compound  symmetry  system  method  remark  result
CaF2-type cobalt disilicide  -  -  PW91  without LO-TO splitting  ω_max(Γ) 330 cm-1
Ti2HfO5  Cm  -1.2% biaxial strain in the (001) plane  GFN1-xTB (tight binding)  -  V/N 10.6 Å³ per atom
W2MoReS8  P-6m2, #187  sheared by +1.5% between the [1-100] and [11-20] axes  optB88-vdW  -  electronic density of states near the Fermi level (within about 0.4 eV) 0.281 states/eV per atom
ScInO3  R3c, #161  -  GW (G0W0 from PBE)  -  calculated direct band gap 4.221 eV
Sn2Mo2S7Se  P3m1, #156  -  PET-MAD-S 1.6 (machine-learned potential)  doubtful: it includes the strain energy of another functional's geometry  E_f -0.47 eV per atom
GaAlP2  Cm  -2.25% uniaxial strain along [010]  SevenNet-0 (machine-learned potential)  -  strain-induced change in total energy 2.692 meV atom⁻¹; uniaxial stress (tension positive) -1.866 GPa
LaTiAl2O6  P4/mmm  -  SevenNet-l3i5 (machine-learned potential)  -  lowest optical phonon frequency at Γ (imaginary shown as negative) -334.6 cm-1
BeTeO4  I-4, #82  -  MACE-MPA-0 (machine-learned potential)  -  elastic stiffness c44 28.47 GPa; Voigt-Reuss-Hill Poisson ratio ν_VRH 0.209; longitudinal acoustic velocity (polycrystalline average) 3.772 km s⁻¹; transverse wave speed c_T in a polycrystalline solid 2.289 km s⁻¹; elastic-constant Debye temperature T_D 306.7 K
K3Mn2SbO6  C2/m, #12  -  PBE+U  -  largest local magnetic moment (spin contribution) 4.610 μB
NiS (nickel sulphide)  Fm-3m, #225  ε_biax = -1% in the (001) plane  WC  doubtful: it includes the strain energy of another functional's geometry  strain-induced change in total energy 3.777 meV atom⁻¹
Sc2Ge2Te5  P-3m1, #164  -  revPBE  doubtful: it includes the strain energy of another functional's geometry  E_f -0.67 eV per atom
ZrMoN2  R-3m, #166  in the ZrTiN2 lattice  DFT (LDA)  -  electronic density of states near the Fermi level (within about 0.2 eV) 0.497 states/eV per atom; mean magnitude of the group velocity on the Fermi surface 5.329 10⁵ m/s
layered LiTiO2  -  -  DFT-r2SCAN  -  electronic density of states near the Fermi level (within about 0.2 eV) 0.401 states/eV per atom; mean magnitude of the group velocity on the Fermi surface 3.808 10⁵ m/s
NiTa2O6 (nickel tantalate)  P-1, #2  ε_biax = +1% in the (001) plane  PET-OMat-S (machine-learned potential)  -  strain-induced change in total energy 1.136 meV atom⁻¹; mean in-plane normal stress in the tension-positive convention 1.390 GPa
ordered Ge0.75Si0.25  Cm, #8  ε_biax = +1.5% in the (001) plane  DFT-PBEsol  -  unit-cell edge length a 13.36 Å; length of lattice vector b 4.040 Å; lattice parameter c 11.15 Å; ρ 4.509 g cm⁻³; average distance from each atom to its closest neighbor 2.427 Å; shortest Ge–X distance (X in the first shell) 2.413 Å
Ti2VWSi8  C222, #21  ε_biax = -1% in the (001) plane  CHGNet 0.3.0 (machine-learned potential)  -  strain-induced change in total energy 1.729 meV atom⁻¹; mean in-plane normal stress in the tension-positive convention -2.200 GPa